Simulation summary

1. ZnGa12As2Te13 (Cm): r2SCAN+rVV10 enthalpy of formation -0.40 eV per atom
2. KCaCu2Sb2 (P-3m1, No. 164): r2SCAN+rVV10 net magnetization 0.00 μB per atom
3. Hf(SeO3)2 (P-3): r2SCAN+rVV10 static dielectric constant ε0 10.5
4. KNaLiBaInTe3 (P3m1): r2SCAN net magnetization 0.00 μB per atom
5. AcZnIn (P6_3mc, No. 186), spin-orbit: if heavy: Ziman's formula (on r2SCAN's electron-phonon coupling, with PBEsol's spin-orbit correction) phonon-limited TCR at 300 K (r2SCAN, including any SOC correction) 0.345 % per K
6. Cu2Al2Te3Se (Fmm2, No. 42): r2SCAN+rVV10 volumetric mass density 5.23 g/cm³, energy above the convex hull of competing phases 22 meV atom⁻¹, cohesive energy per atom 3.69 eV per atom
7. Rb2Se5 (P2_12_12_1, No. 19): r2SCAN+rVV10 enthalpy of formation -0.71 eV per atom
8. Mo2Si2O7 (C2/m, No. 12): r2SCAN+U, at 300 K with vibrations atomic volume at 300 K with phonon contributions (r2SCAN+U) 11.87 Å3/atom
9. PdP (21-30) (P6_3/mmc, No. 194): r2SCAN workfunction 5.06 eV
10. ZnSi3ON4 (Cc, No. 9): r2SCAN compression modulus 140 GPa
11. ScSe2 (C2/m, No. 12): r2SCAN atomic volume 24.5 Å3/atom
12. HgGaAlSiAs4 (P222, No. 16): HSE06 computed E_gap 0.55 eV